Simulation summary

gaseous FeF2(CO)3⁺, sextet, cation of: tricarbonyldifluoroiron by ωB97X-D3(BJ) (remark: a ground state's spin is unsure) => vibrational zero-point energy 0.708 eV
gaseous SiMe2(SH)⁺, singlet, cation of: dimethyl(sulfanyl)silicon by ωB97X-D3(BJ) => vibrational zero-point energy 2.292 eV
gaseous Hf(MeCp)⁻, triplet, anion of: (methylcyclopentadienyl)hafnium by ωB97X-D3(BJ) (remark: a ground state's spin is unsure; more diffuse functions might bind the anion more) => vibrational zero-point energy 2.981 eV
gaseous In(OiPr)2, name: diisopropoxoindium by ωB97X-D3(BJ) => vibrational zero-point energy 5.326 eV
gaseous V(O)Me2⁺, singlet, cation of: dimethyloxovanadium by ωB97X-D3(BJ) => vibrational zero-point energy 2.016 eV
gaseous Hf(SH)3⁺, singlet, cation of: tris(sulfanyl)hafnium by ωB97X-D3(BJ) => vibrational zero-point energy 0.723 eV, harmonic frequency of the softest vibrational mode 63 cm⁻¹, highest vibrational frequency in the harmonic approximation 2689 cm⁻¹
gaseous OsI3⁻, quintet, anion of: osmium triiodide by ωB97X-D3(BJ) => vibrational zero-point energy 0.041 eV
gaseous Cu(thd)⁻, doublet, anion of: (2,2,6,6-tetramethyl-3,5-heptanedionato)copper by ωB97X-D3(BJ) => vibrational zero-point energy 7.674 eV
gaseous RuI⁺, quintet, cation of: ruthenium monoiodide by ωB97X-D3(BJ) => vibrational zero-point energy 0.018 eV, ω_harm 288 cm⁻¹
gaseous MoCl(OMe)⁻, sextet, anion of: chloro(methoxo)molybdenum by ωB97X-D3(BJ) => vibrational zero-point energy 1.103 eV, harmonic frequency of the softest vibrational mode 49 cm⁻¹, highest vibrational frequency in the harmonic approximation 2926 cm⁻¹
gaseous AsHBr2⁻, doublet, anion of: dibromoarsine by ωB97X-D3(BJ) => vibrational zero-point energy 0.220 eV
gaseous ZrHF, name: fluorohydridozirconium by ωB97X-D3(BJ) => vibrational zero-point energy 0.165 eV
gaseous MoS2, name: molybdenum disulfide by ωB97X-D3(BJ) => vibrational zero-point energy 0.084 eV
gaseous Si(CF3)2, name: bis(trifluoromethyl)silicon by ωB97X-D3(BJ) => vibrational zero-point energy 0.759 eV
gaseous GeHBr2⁺, singlet, cation of: dibromogermyl radical by ωB97X-D3(BJ) => vibrational zero-point energy 0.266 eV
gaseous [AlF3]2, name: aluminium trifluoride dimer by ωB97X-D3(BJ) => vibrational zero-point energy 0.485 eV, harmonic frequency of the softest vibrational mode 30 cm⁻¹, highest vibrational frequency in the harmonic approximation 976 cm⁻¹
gaseous Al(SiH3)3⁺, doublet, cation of: tris(silyl)aluminium by ωB97X-D3(BJ) => vibrational zero-point energy 2.027 eV
gaseous Nb(O)Me2⁺, singlet, cation of: dimethyloxoniobium by ωB97X-D3(BJ) => vibrational zero-point energy 1.974 eV
gaseous BCl2(NEtMe)⁻, doublet, anion of: dichloro(ethylmethylamino)borane by ωB97X-D3(BJ) (remark: the ion is at best metastable) => vibrational zero-point energy 3.167 eV
gaseous CuCp(PF3)⁻, doublet, anion of: (cyclopentadienyl)(trifluorophosphine)copper by ωB97X-D3(BJ) => vibrational zero-point energy 2.459 eV
gaseous MoCp(NO)⁻, quartet, anion of: (cyclopentadienyl)(nitrosyl)molybdenum by ωB97X-D3(BJ) => vibrational zero-point energy 2.451 eV
gaseous MnI, name: manganese monoiodide by ωB97X-D3(BJ) => vibrational zero-point energy 0.015 eV, ω_harm 247 cm⁻¹
gaseous BH2(vinyl), name: vinylborane by ωB97X-D3(BJ) => vibrational zero-point energy 1.718 eV, harmonic frequency of the softest vibrational mode 206 cm⁻¹, highest vibrational frequency in the harmonic approximation 3229 cm⁻¹
gaseous PH2(OSiMe3)⁻, doublet, anion of: (trimethylsiloxy)phosphine by ωB97X-D3(BJ) (remark: the ion is at best metastable) => vibrational zero-point energy 3.525 eV
gaseous W(CO)(N2), name: carbonyl(dinitrogen)tungsten by ωB97X-D3(BJ) (remark: a ground state's spin is unsure) => vibrational zero-point energy 0.415 eV, harmonic frequency of the softest vibrational mode 44 cm⁻¹, highest vibrational frequency in the harmonic approximation 2317 cm⁻¹
gaseous Rh(allyl)(CO)⁺, doublet, cation of: (allyl)(carbonyl)rhodium by ωB97X-D3(BJ) => vibrational zero-point energy 2.171 eV
gaseous WMe4⁺, doublet, cation of: tetramethyltungsten by ωB97X-D3(BJ) => vibrational zero-point energy 3.779 eV
gaseous HfCl4(NHMe2)⁺, doublet, in loosely held pieces, cation of: tetrachloro(dimethylamine)hafnium by ωB97X-D3(BJ) => vibrational zero-point energy 2.626 eV
gaseous Ru(dmpd)2⁻, doublet, rearranged, anion of: bis(2,4-dimethylpentadienyl)ruthenium by ωB97X-D3(BJ) (remark: the ion is at best metastable) => vibrational zero-point energy 8.695 eV
gaseous In(C5Me5)⁺, doublet, cation of: (pentamethylcyclopentadienyl)indium by ωB97X-D3(BJ) => vibrational zero-point energy 5.991 eV
gaseous W(CO)5(CNMe), name: pentacarbonyl(methyl isocyanide)tungsten by ωB97X-D3(BJ) => vibrational zero-point energy 2.434 eV
gaseous BBr3(NCMe), name: (acetonitrile)tribromoboron by ωB97X-D3(BJ) => vibrational zero-point energy 1.483 eV